[DFT-PBEsol] MoIr in P4/mmm: calculated band gap = 0.00 eV [measured: MoIr (Pmma): band gap 0 eV (a metal, no gap)]
[LDA (VWN)] Li2Ca2AsP in P-4m2: calculated band gap = 1.73 eV
[LAK] Rh5Ta3 in #65, (001) biaxial strain, ε_∥ = +1.6%, ε_⊥ = 0: calculated band gap = 0.00 eV
[HSE12s] AuSn in P-6m2, on the lattice of AuAl: density of states within about 0.2 eV of the Fermi level = 0.368 states/eV per atom